Calculated properties

[HSE] CuAu-ordered GaAlAs2 in P-4m2, Ni on Ga's site, an ordered alloy (remark: this method missed its lab check on levels): emission bandwidth at 300 K for electron capture by a center of charge 0 = 0.25 eV
[HSE] cubic BAs in #216, As–As defect pair (As(B)–As(B)), in its lowest form at each charge (remark: not checked against measurements): hydrostatic strain-induced shift in formation energy for charge state q = 0 at ΔV/V = -1.5% = 459 meV, hydrostatic strain-induced shift in formation energy for charge state q = 0 at ΔV/V = +1.5% = -448 meV, E_form(ε = -1%) − E_form(ε = 0), uniaxial σ ∥ [110], q = 0, lowest-energy orientation = 111 meV, E_form(ε = +1%) − E_form(ε = 0), uniaxial σ ∥ [110], q = 0, lowest-energy orientation = -272 meV
[r2SCAN on HSE06 geometries] cubic diamond (C), H–S defect pair (Hᵢ–S(C)), charge 0, spin 1/2, about Cs symmetry, nucleus: C with 4 C at 1.52 to 1.60 Å, 2.77 Å from the atom with the most spin: local spin population from Voronoi analysis = 0.011 electrons
[r²SCAN] RuSi in #221, in compression along [110], other stresses relaxed (remark: run without spin, though a magnetic state lies lower at the highest stress; past the first instability in r2SCAN): energy increase ΔE over the unstrained state at 10% compressive strain = 143.1 meV/atom, energy increase ΔE over the unstrained state at 12% compressive strain = 211.5 meV/atom, energy increase ΔE over the unstrained state at 12.9% compressive strain = 243.8 meV/atom, energy increase ΔE over the unstrained state at 14% compressive strain = 285.4 meV/atom, energy increase ΔE over the unstrained state at 16% compressive strain = 358.3 meV/atom
[harmonic transition-state theory on r2SCAN+rVV10//rev-vdW-DF2] elementary step Al(CH₃)₃* → Al(CH₃)₂* + CH₃* on RhAl(110) (Al/Rh termination) precovered with 3.0 CH₂CHCH₂ per nm², 1.01 nm² cell (remark: the same calculation in rev-vdW-DF2 missed its lab check on clean surfaces' barriers; the barrier may be too high, as the path starts above the reactants' lowest state; the saddle has no imaginary mode on a rigid slab; the layer rearranges into a higher form than its reference, and a lower one may exist): lg(k_fwd/s⁻¹) at 200 °C = 3.9, lg(k_fwd/s⁻¹) at 300 °C = 5.6, lg(k_fwd/s⁻¹) at 400 °C = 6.7, 300 °C reverse rate constant per site at unit coverages, log10(k/s⁻¹) = 0.2, log10 of the reactive sticking coefficient at 300 °C, neglecting site blocking by the layer = -1.8
[RPBE + harmonic transition-state theory on rescaled rev-vdW-DF2 geometries and vibrations] O migration toward the interior of TiSi at its Si/Ti-terminated (210) facet, axes b < c < a, 1.0 O atoms/nm², from its most stable site on the surface to that up to 2.15 Å deep (remark: not checked against measurements): log₁₀[k(200 °C)/s⁻¹] = -9.3, log₁₀[k(300 °C)/s⁻¹] = -5.5, log₁₀[k(400 °C)/s⁻¹] = -2.8
[B3LYP-D4/C-PCM] intermediate in the aqueous cleavage of the Si-H bond of Si(SiH3)3-H (a cluster model of silicon) by OH⁻, 4 further explicit waters, etchant at 1 mol/L, associative path; at this point: adduct: silicon–hydrogen separation along the bond to the leaving group = 1.612 angstrom, internuclear separation R(Si–O) of the new bond = 1.906 angstrom, angle between the newly bound group and the leaving group at the reaction center = 177 deg
[ωB97X-D3(BJ)] the reactant complex of the gas-phase reaction Ru(cyclo[CHCHCHCHN])(EtCp) + Si(OH)3(Si(OH)3) → Ru(cyclo[CHCHCHCHN])(Si(OH)3) + Si(OH)3(cyclo[C(CH2CH3)CHCHCHCH]), singlet; second reactant: a molecular model of an oxygen vacancy, which is an Si-Si bond; surface modeled: silica: Ru-C internuclear distance for the bond broken in going from reactants to products = 2.15 angstrom, Ru-C Mayer bond order (bond broken by the reaction) = 2.55, scissile Si–Si bond distance = 2.33 angstrom, Mayer BO for the Si-Si bond that undergoes cleavage = 0.88, Ru–Si separation for the bond created by the reaction = 4.58 angstrom, Ru–Si Mayer BO (bond made in the reaction) = 0.00